r2SCAN run on Cu (No. 225), freestanding (100) thin film (t = 1.07 nm), slab of 6 atomic layers, ordered H adlayer (7.8 atoms/nm²) on the top surface (remark: not checked against measurements) finished: energy of adsorption per hydrogen atom from 1/2 H2, negative when bound, neglecting zero-point vibrations = -0.19 eV
r2SCAN run on LiB (No. 194), r2SCAN-relaxed structure (remark: the lattice has imaginary phonons at 295 K in one or more functionals) finished: mean Fermi velocity vF = 8.57 ×10⁵ m/s
RPBE//rev-vdW-DF2 run on C adlayer on the Si-terminated Mo5Si3(110) surface, surface cell area 1.01 nm² (remark: not checked against measurements; the surface itself rearranges; lies above a mixture of thinner and denser layers in rev-vdW-DF2) finished: mean energy of formation per adsorbate from CH4(g) and H2(g) at 6.0 per nm² = 2.65 eV
detailed balance with unit sticking on rev-vdW-DF2 run on I atom adsorbed on the Ru(0001) surface (remark: this method missed its lab check on binding energies) finished: log10(k_des/s⁻¹) at 200 °C = -24.8, log10(k_des/s⁻¹) at 300 °C = -18.0, log10(k_des/s⁻¹) at 400 °C = -13.2
RPBE//r²SCAN+rVV10 run on N-covered Ni(100) at a coverage of 16.7 N atoms/nm², starting from the clean surface, removal of one surface atom as Ni(g), 0.96 nm² surface cell (remark: not checked against measurements; a rebuilt layer, which a real surface needn't reach; an upper bound; its electronic state is in doubt) finished: E_rem, lowest value among the sites found, any ligands sourced from the surface = 5.48 eV
LC-ωPBE-D3(BJ)/SMD//B3LYP-D4 run on solution-phase reaction H2O + In(OH)2(OInF(OH)(H2O))(H2O) → InF(OH)2(H2O) + In(OH)3(H2O) (H2O solvent), pure water as a continuum only, non-dissociated solutes at 1 mol/L (remark: checked against only a few measurements) finished: Gibbs free energy of reaction at 25 °C = 35.9 kJ mol⁻¹
transition-state theory on rev-vdW-DF2//r²SCAN+rVV10 run on amorphous HfO2 with 6.7×10¹⁴ OH/cm², reaction O-H* + MoO2Cl2 → O-MoOCl2(OH)*, at a gas pressure of 10 Pa, in a 1.19 nm² simulation cell (remark: this method missed its lab check on sticking probabilities; a higher saddle may lie on the way; one patch of a glass that a learned potential made; with estimated vibrations) finished: log10(k/s⁻¹) from the adsorbed state at 250 °C = 10.5
r²SCAN+rVV10 run on pristine Mo(110), full inhibitor layer of bis(dimethylamino)dimethylsilane (bound by SiMe2(NMe2)2 → SiC6H17N2* + ½ H2), inhibitor coverage 2.0 nm⁻² (molecules), 1.54 nm² cell (remark: the full layer is bonded otherwise than a lone molecule) finished: mean surface-adsorbate C-Mo bond length = 2.39 Å, mean surface-adsorbate N-Mo bond length = 2.50 Å, mean Bader charge summed over the atoms of a molecule's largest adsorbed fragment = -0.74 e, shift in the slab cell's dipole moment on inhibitor coverage, relative to the uninhibited surface (positive end towards vacuum counted as positive) = 1.99 e Å
ωB97M-V//ωB97X-D3(BJ) run on the gas-phase dissociative electron attachment e⁻ + Ta(NtBu)(OH)3 → Ta(OH)3⁻ + NtBu (remark: not checked against measurements) finished: thermochemical threshold Eth(0 K) = 5.85 eV
r²SCAN on r²SCAN+rVV10 geometries run on amorphous SiBCN network in which 8% of the atoms are hydrogen (simulation cell Si28B24N54C8H10), reaction B-C + H2O → B-OH + H-C of one molecule with one B-C bond, for one typical 1.55 Å bond joining the target B (neighbors: 2 N, 1 C) to the leaving C (neighbors: 2 B, 2 Si, angles to this bond 99°, 111° and 118°) (remark: the same calculation in r2SCAN+rVV10 missed its lab check on reaction energies; the glass is a bond-switching model; this glass's gap and easiest reactions may be those of defects) finished: energy of the product minus that of the free molecule plus the empty glass = 0.01 eV
LAK on r²SCAN geometries run on a-InGaZnO4 (cooling rate 270 K/ps), In atom (bonded to 5 O; 3.71 Å from the defect) at an O vacancy (charge 0; the missing O was bonded to 2 In and 2 Zn; nearest metals In at 1.4 Å, Zn at 2.0 Å, Zn at 2.0 Å, Zn at 3.3 Å and Ga at 3.3 Å) (remark: such values missed their lab check, which had only other elements; a learned potential made the glass; the structure isn't a minimum in HSE06; includes a lasting rearrangement of the glass) finished: ¹¹⁵In NQCC (C_Q) = -240 MHz
PBE0-D3(BJ) run on gaseous Ga(NH2)3 finished: d_Ga-N (central atom-ligand bond) = 1.814 Å, partial charge on the central Ga from IAO population analysis = 1.06 e, q(Ga) of the central atom from Bader analysis = 1.69 e
ωB97M-V//ωB97X-D3(BJ) run on gas-phase dissociative ionization e⁻ + ZnEt(nBu) → ZnEt + nBu⁺ (rearranged) + 2 e⁻ (remark: not checked against measurements) finished: thermochemical threshold Eth(0 K) = 9.83 eV
ωB97M-V//ωB97X-D3(BJ) run on intermediate complex in the ligand exchange RhCl3 + Al(C2H5)3 → Rh(C2H5)Cl2 + Al(C2H5)2Cl in the gas phase, singlet spin state, old bonds retained alongside the new (remark: not checked against measurements; a ground state's spin is unsure) finished: enthalpy change from the free reactants at 298 K = -307.4 kJ mol⁻¹
HSE06 on r²SCAN geometries run on amorphous mixed oxide of indium, gallium and zinc in the atomic proportions 5:1:3, O atom (neighbours Zn at 2.03 Å (which has 4 O), Zn at 2.06 Å (4 O), In at 2.24 Å (5 O), In at 2.26 Å (5 O); 2.94 Å from the defect) at an O vacancy (charge +1; the missing O was bonded to 4 In; nearest metals In at 2.0 Å, In at 2.0 Å, In at 2.3 Å, In at 3.6 Å and In at 3.7 Å) (remark: not checked against measurements; a learned potential made the glass; it may ionize in a larger cell; this form is never the stable one in HSE06) finished: one-third of the trace of the ¹⁷O hyperfine tensor = -34.6 MHz, smallest-magnitude principal value of the ¹⁷O hyperfine tensor = -27.7 MHz, principal ¹⁷O hyperfine coupling constant of intermediate magnitude = -27.9 MHz, ¹⁷O HFC tensor principal value of greatest magnitude = -48.2 MHz
PBE0-D3(BJ)//ωB97X-D3(BJ) run on gas-phase dissociative electron attachment e⁻ + Hhfac → CF3CCHC(O)CF3⁻ + OH, parent molecule: hexafluoroacetylacetone (enol) (remark: not checked against measurements) finished: thermochemical threshold Eth(0 K) = 2.28 eV